crystal & theory & remark & result \\
\hline
a-Al$_{0.6}$Si$_{0.4}$O$_{1.093}$N$_{0.404}$ & r2SCAN+rVV10 & a learned potential made the glass; this method failed its lab check; its conductivities tend to be low & Allen-Feldman thermal conductivity (600 K) 1.58 W/(m K) \\
amorphous Sn54Ga23In14Zn9 oxide & r2SCAN+rVV10 & a learned potential made the glass; this method failed its lab check; its conductivities tend to be low & Allen-Feldman thermal conductivity (100 K) 0.455 W/(m K); Allen-Feldman thermal conductivity (150 K) 0.608 W/(m K); Allen-Feldman thermal conductivity (200 K) 0.715 W/(m K); Allen-Feldman thermal conductivity (250 K) 0.789 W/(m K); Allen-Feldman thermal conductivity (400 K) 0.906 W/(m K); Allen-Feldman thermal conductivity (500 K) 0.942 W/(m K) \\
a-Si$_{0.66}$Ca$_{0.34}$O$_{1.087}$N$_{0.382}$ & r2SCAN+rVV10 & a learned potential made the glass; this method failed its lab check; its conductivities tend to be low & Allen-Feldman thermal conductivity (100 K) 0.446 W/(m K); Allen-Feldman thermal conductivity (150 K) 0.624 W/(m K); Allen-Feldman thermal conductivity (200 K) 0.746 W/(m K); Allen-Feldman thermal conductivity (250 K) 0.832 W/(m K); Allen-Feldman thermal conductivity (400 K) 0.980 W/(m K); Allen-Feldman thermal conductivity (500 K) 1.03 W/(m K) \\
amorphous Si57Ge29Ca14 oxide & r2SCAN+rVV10 & a learned potential made the glass; this method failed its lab check; its conductivities tend to be low & Allen-Feldman thermal conductivity (600 K) 0.843 W/(m K) \\
a-(Ta$_{2}$O$_{5}$)$_{0.818}$(SiO$_{2}$)$_{0.182}$ & r2SCAN+rVV10 & a learned potential made the glass; this method failed its lab check; its conductivities tend to be low & Allen-Feldman thermal conductivity (100 K) 0.357 W/(m K); Allen-Feldman thermal conductivity (150 K) 0.473 W/(m K); Allen-Feldman thermal conductivity (200 K) 0.555 W/(m K); Allen-Feldman thermal conductivity (250 K) 0.616 W/(m K); Allen-Feldman thermal conductivity (400 K) 0.723 W/(m K); Allen-Feldman thermal conductivity (500 K) 0.760 W/(m K) \\
a-(Al$_{2}$O$_{3}$)$_{0.442}$(ZnO)$_{0.295}$(Na$_{2}$O)$_{0.109}$(SiO$_{2}$)$_{0.155}$ & r2SCAN+rVV10 & a learned potential made the glass; this method failed its lab check; its conductivities tend to be low & Allen-Feldman thermal conductivity (600 K) 1.20 W/(m K) \\
amorphous As29Ge15S46Te10 & r2SCAN+rVV10 & a learned potential made the glass; this method failed its lab check; its conductivities tend to be low & Allen-Feldman thermal conductivity (100 K) 0.140 W/(m K); Allen-Feldman thermal conductivity (150 K) 0.153 W/(m K); Allen-Feldman thermal conductivity (200 K) 0.160 W/(m K); Allen-Feldman thermal conductivity (250 K) 0.163 W/(m K); Allen-Feldman thermal conductivity (400 K) 0.168 W/(m K); Allen-Feldman thermal conductivity (500 K) 0.169 W/(m K) \\
a-(Al$_{2}$O$_{3}$)$_{0.305}$(HfO$_{2}$)$_{0.473}$(Nb$_{2}$O$_{5}$)$_{0.221}$ & r2SCAN+rVV10 & a learned potential made the glass; this method failed its lab check; its conductivities tend to be low & Allen-Feldman thermal conductivity (600 K) 1.06 W/(m K) \\
a-Si$_{0.8}$B$_{0.2}$O$_{0.391}$N$_{1.006}$ & r2SCAN+rVV10 & a learned potential made the glass; this method failed its lab check; its conductivities tend to be low & Allen-Feldman thermal conductivity (600 K) 1.58 W/(m K) \\
amorphous Hf82Si13Y5 oxide & r2SCAN+rVV10 & a learned potential made the glass; this method failed its lab check; its conductivities tend to be low & Allen-Feldman thermal conductivity (600 K) 0.908 W/(m K) \\
amorphous Sb22Te32Se24S22 & r2SCAN+rVV10 & a learned potential made the glass; this method failed its lab check; its conductivities tend to be low & Allen-Feldman thermal conductivity (600 K) 0.154 W/(m K) \\
a-Ge$_{9}$Sb$_{29}$Te$_{62}$ (at.%) & r2SCAN+rVV10 & a learned potential made the glass; this method failed its lab check; its conductivities tend to be low & Allen-Feldman thermal conductivity (600 K) 0.157 W/(m K) \\
amorphous B75N15Si10 at 2.356 g/cm³ & r2SCAN+rVV10 & a learned potential made the glass; this method failed its lab check; its conductivities tend to be low & Allen-Feldman thermal conductivity (600 K) 1.65 W/(m K) \\
amorphous Sb21Se79 & r2SCAN+rVV10 & a learned potential made the glass; this method failed its lab check; its conductivities tend to be low & Allen-Feldman thermal conductivity (100 K) 0.134 W/(m K); Allen-Feldman thermal conductivity (150 K) 0.140 W/(m K); Allen-Feldman thermal conductivity (200 K) 0.142 W/(m K); Allen-Feldman thermal conductivity (250 K) 0.144 W/(m K); Allen-Feldman thermal conductivity (400 K) 0.145 W/(m K); Allen-Feldman thermal conductivity (500 K) 0.145 W/(m K) \\
a-Hf$_{0.73}$Ba$_{0.27}$O$_{0.709}$N$_{0.681}$ & r2SCAN+rVV10 & a learned potential made the glass; this method failed its lab check; its conductivities tend to be low & Allen-Feldman thermal conductivity (600 K) 0.685 W/(m K) \\
a-(SiO$_{2}$)$_{0.974}$(P$_{2}$O$_{5}$)$_{0.026}$ & r2SCAN+rVV10 & a learned potential made the glass; this method failed its lab check; its conductivities tend to be low & Allen-Feldman thermal conductivity (100 K) 0.444 W/(m K); Allen-Feldman thermal conductivity (150 K) 0.619 W/(m K); Allen-Feldman thermal conductivity (200 K) 0.741 W/(m K); Allen-Feldman thermal conductivity (250 K) 0.830 W/(m K); Allen-Feldman thermal conductivity (400 K) 0.991 W/(m K); Allen-Feldman thermal conductivity (500 K) 1.05 W/(m K) \\
a-C$_{61}$B$_{25}$H$_{14}$ (2.478 g/cc) & r2SCAN+rVV10 & a learned potential made the glass; this method failed its lab check; its conductivities tend to be low & Allen-Feldman thermal conductivity (100 K) 0.421 W/(m K); Allen-Feldman thermal conductivity (150 K) 0.775 W/(m K); Allen-Feldman thermal conductivity (200 K) 1.12 W/(m K); Allen-Feldman thermal conductivity (250 K) 1.42 W/(m K); Allen-Feldman thermal conductivity (400 K) 2.05 W/(m K); Allen-Feldman thermal conductivity (500 K) 2.29 W/(m K) \\
amorphous As50In10Ge8Se32 & r2SCAN+rVV10 & a learned potential made the glass; this method failed its lab check; its conductivities tend to be low & Allen-Feldman thermal conductivity (600 K) 0.179 W/(m K) \\
amorphous Zr50Bi25W25 oxide & r2SCAN+rVV10 & a learned potential made the glass; this method failed its lab check; its conductivities tend to be low & Allen-Feldman thermal conductivity (600 K) 0.766 W/(m K) \\
a-Ge$_{28}$Sb$_{27}$Te$_{39}$Se$_{6}$ (at.%) & r2SCAN+rVV10 & a learned potential made the glass; this method failed its lab check; its conductivities tend to be low & Allen-Feldman thermal conductivity (600 K) 0.166 W/(m K) \\
a-(HfO$_{2}$)$_{0.514}$(Ta$_{2}$O$_{5}$)$_{0.215}$(Al$_{2}$O$_{3}$)$_{0.174}$(ZrO$_{2}$)$_{0.097}$ & r2SCAN+rVV10 & a learned potential made the glass; this method failed its lab check; its conductivities tend to be low & Allen-Feldman thermal conductivity (100 K) 0.373 W/(m K); Allen-Feldman thermal conductivity (150 K) 0.519 W/(m K); Allen-Feldman thermal conductivity (200 K) 0.630 W/(m K); Allen-Feldman thermal conductivity (250 K) 0.713 W/(m K); Allen-Feldman thermal conductivity (400 K) 0.855 W/(m K); Allen-Feldman thermal conductivity (500 K) 0.901 W/(m K) \\
a-Ge$_{38}$As$_{31}$Se$_{31}$ (at.%) & r2SCAN+rVV10 & a learned potential made the glass; this method failed its lab check; its conductivities tend to be low & Allen-Feldman thermal conductivity (600 K) 0.209 W/(m K) \\
a-(Ta$_{2}$O$_{5}$)$_{0.291}$(La$_{2}$O$_{3}$)$_{0.283}$(HfO$_{2}$)$_{0.425}$ & r2SCAN+rVV10 & a learned potential made the glass; this method failed its lab check; its conductivities tend to be low & Allen-Feldman thermal conductivity (600 K) 0.823 W/(m K) \\
a-(Ta$_{2}$O$_{5}$)$_{0.695}$(TiO$_{2}$)$_{0.305}$ & r2SCAN+rVV10 & a learned potential made the glass; this method failed its lab check; its conductivities tend to be low & Allen-Feldman thermal conductivity (100 K) 0.360 W/(m K); Allen-Feldman thermal conductivity (150 K) 0.486 W/(m K); Allen-Feldman thermal conductivity (200 K) 0.577 W/(m K); Allen-Feldman thermal conductivity (250 K) 0.644 W/(m K); Allen-Feldman thermal conductivity (400 K) 0.760 W/(m K); Allen-Feldman thermal conductivity (500 K) 0.799 W/(m K) \\
a-Ge$_{19}$Si$_{22}$As$_{7}$Se$_{52}$ (at.%) & r2SCAN+rVV10 & a learned potential made the glass; this method failed its lab check; its conductivities tend to be low & Allen-Feldman thermal conductivity (600 K) 0.178 W/(m K) \\
a-(TiO$_{2}$)$_{0.51}$(BaO)$_{0.49}$ & r2SCAN+rVV10 & a learned potential made the glass; this method failed its lab check; its conductivities tend to be low & Allen-Feldman thermal conductivity (600 K) 0.621 W/(m K) \\
amorphous Sn56Zn44 oxide & r2SCAN+rVV10 & a learned potential made the glass; this method failed its lab check; its conductivities tend to be low & Allen-Feldman thermal conductivity (600 K) 0.937 W/(m K) \\
a-Si$_{36}$As$_{28}$Se$_{36}$ (at.%) & r2SCAN+rVV10 & a learned potential made the glass; this method failed its lab check; its conductivities tend to be low & Allen-Feldman thermal conductivity (100 K) 0.151 W/(m K); Allen-Feldman thermal conductivity (150 K) 0.167 W/(m K); Allen-Feldman thermal conductivity (200 K) 0.176 W/(m K); Allen-Feldman thermal conductivity (250 K) 0.181 W/(m K); Allen-Feldman thermal conductivity (400 K) 0.188 W/(m K); Allen-Feldman thermal conductivity (500 K) 0.190 W/(m K) \\
a-Ge$_{8}$Si$_{36}$Se$_{56}$ (at.%) & r2SCAN+rVV10 & a learned potential made the glass; this method failed its lab check; its conductivities tend to be low & Allen-Feldman thermal conductivity (100 K) 0.144 W/(m K); Allen-Feldman thermal conductivity (150 K) 0.158 W/(m K); Allen-Feldman thermal conductivity (200 K) 0.167 W/(m K); Allen-Feldman thermal conductivity (250 K) 0.172 W/(m K); Allen-Feldman thermal conductivity (400 K) 0.179 W/(m K); Allen-Feldman thermal conductivity (500 K) 0.181 W/(m K) \\
a-Ge$_{23}$Sb$_{11}$Se$_{66}$ (at.%) & r2SCAN+rVV10 & a learned potential made the glass; this method failed its lab check; its conductivities tend to be low & Allen-Feldman thermal conductivity (600 K) 0.146 W/(m K) \\
a-B$_{61}$H$_{31}$N$_{8}$ (1.175 g/cc) & r2SCAN+rVV10 & a learned potential made the glass; this method failed its lab check; its conductivities tend to be low & Allen-Feldman thermal conductivity (100 K) 0.158 W/(m K); Allen-Feldman thermal conductivity (150 K) 0.216 W/(m K); Allen-Feldman thermal conductivity (200 K) 0.269 W/(m K); Allen-Feldman thermal conductivity (250 K) 0.315 W/(m K); Allen-Feldman thermal conductivity (400 K) 0.412 W/(m K); Allen-Feldman thermal conductivity (500 K) 0.449 W/(m K) \\
a-Ge$_{31}$Sb$_{11}$Te$_{58}$ (at.%) & r2SCAN+rVV10 & a learned potential made the glass; this method failed its lab check; its conductivities tend to be low & Allen-Feldman thermal conductivity (600 K) 0.164 W/(m K) \\